DFT results

## insertion reaction of CF2 with the H3Si-Br bond
CCSD(T) (Psi4, basis: cc-pV(T+d)Z) results
insertion barrier ΔE‡: 47.80 kJ mol⁻¹

## Σ = 17 (410) boundary in copper
LDA (CP2K, unrelaxed, basis: double-ζ polarised, grid ry: 600, mesh ang: 28, reach ang: 12, transmission mesh ang: 130) results
resistance-area product: 0.125 fΩ m²

## a Σ9(114) grain boundary in Cu with S in hole 1 and C for its roomy atom
r2SCAN results
grain boundary segregation energy per defect: -0.15 eV
grain boundary energy (GBE): 0.56 J/m^2
excess volume: 0.934 angstrom
resistance-area product: 0.813 fΩ m²

## oxygen adsorbed on Mo(110) after dosing 29.4 L O2 at 400 K
kinetic Monte Carlo on the mean of r²SCAN and BEEF-vdW results
O* coverage: 0.78 ML

## the insertion of SiH(OH) into H3Si-OH
CCSD(T) at the basis limit results
dissociation energy of the complex back to reactants: 30.83 kJ mol⁻¹
insertion barrier ΔE‡: -4.42 kJ mol⁻¹
ΔE of reaction: -192.13 kJ mol⁻¹

## Mo Σ11(332) grain boundary with C substituted at the tight site
r2SCAN results
excess volume: 0.447 angstrom
resistance-area product: 0.792 fΩ m²

## B for Si in plane 3 (site 1, with 4 Si as neighbours) at a contact of amorphous Ti0.50Si0.50 on Si, sample 26
a tunnelling model on HSE06 + SOC results
log10(contact resistivity in ohm-cm²): -8.76

## Si jump around site 16 (Si-O-Si bond angles of 140° and 162°) along O-Si⁴⁺-O in Si(001)/SiO2 interface model A
r²SCAN (CP2K, on a learned potential's structure, basis: DZVP) results
energy after the jump minus energy before: 1.23 eV

## a-Ti0.50(Si,Ge)0.50/Si0.5Ge0.5 interface model 2 with As_Ge in plane 4 (site 3, first shell of 1 Ge and 3 Si)
r²SCAN (VASP, unrelaxed, k points: 4) results
segregation energy ΔE_seg vs. bulk: -0.39 eV
change in electron Schottky barrier height: -0.369 eV

## substitutional phosphorus impurity at the a-Ni0.50(Si,Ge)0.50-on-Si0.5Ge0.5 contact (sample 4, atomic plane 2, Si site 1, first shell of 3 Ge and 1 Si)
r²SCAN (our DFT code, unrelaxed, k points: 2) results
segregation energy ΔE_seg vs. bulk: -0.97 eV
change in electron Schottky barrier height: -0.341 eV

## wide sample 1 of the contact of amorphous Ti0.50Si0.50 on silicon with Si replaced by Sb at plane 5, site 8 (4 Si neighbours)
r²SCAN (VASP, unrelaxed) results
segregation energy ΔE_seg vs. bulk: -0.22 eV
change in electron Schottky barrier height: -0.401 eV

## (10-14) grain boundary in Ru with O at interstitial sites 1 and 3
LDA (CP2K, on a learned potential's structure, grid ry: 600, mesh ang: 28, transmission mesh ang: 130) results
resistance-area product: 0.771 fΩ m²